Within r2SCAN on r2SCAN+rVV10 geometries, a free-standing (001) slab of monoclinic (P21/c) ZrO2 with 6 cation layers (2 × 1 lateral supercell, no passivation, Al_Zr ×2 and V_O ×1 per 54 Å² cell, dopants in the outermost cation plane) (remark: not checked against measurements) is found to have a solution energy (taking up corundum and giving off monoclinic ZrO2) of 0.268 eV per Al and a change on doping in the vacuum-level step (face near the dopants minus far face) of 0.03 eV.